## MoCr$_3$Al$_2$C$_2$ (space group P3m1, #156)
SevenNet-l3i5 (machine-learned potential) results
formation enthalpy: -0.22 eV atom⁻¹

## In$_3$GaP$_3$As (space group Amm2, #38)
r²SCAN results
formation enthalpy: -0.37 eV atom⁻¹

## Ce$_2$Co$_2$SiGeH$_2$ (space group P4mm, #99)
r²SCAN results
formation enthalpy: -0.66 eV atom⁻¹

## Sn$_3$Mn$_3$Se$_2$Te$_4$ (space group P3m1, #156)
SevenNet-0 (machine-learned potential) results
remark: doubtful: it relaxed to a cell whose proportions differ from the given one's by over 8%
formation enthalpy: -0.20 eV atom⁻¹

## Ag$_3$Al$_5$ (space group Cm, #8)
HSE results
formation enthalpy: -0.03 eV atom⁻¹

## Y$_3$Pd$_3$CdPb$_2$ (space group Amm2, #38)
r²SCAN results
formation enthalpy: -0.80 eV atom⁻¹

## IrAg (space group Pm-3m, #221)
HSE results
formation enthalpy: 0.97 eV atom⁻¹

## WPt$_4$Ag$_3$ (space group I4/mmm, #139)
r²SCAN results
formation enthalpy: -0.02 eV atom⁻¹

## TaCo$_2$Al$_3$ (space group P4/mmm, #123)
SevenNet-0 (machine-learned potential) results
formation enthalpy: -0.53 eV atom⁻¹

## MnPd$_3$Ag$_4$ (space group Immm, #71), spins ferromagnetic
MS1 results
remark: doubtful: it includes the strain energy of another functional's geometry
formation enthalpy: -0.16 eV atom⁻¹

## lithium orthotellurate (space group R-3, #148)
DFT-LDA results
remark: doubtful: it includes the strain energy of another functional's geometry
formation enthalpy: -2.12 eV atom⁻¹

## SnZnSe$_2$ (space group P3m1, #156)
PET-MAD-S 1.6+D3(BJ) (machine-learned potential) results
formation enthalpy: -0.50 eV atom⁻¹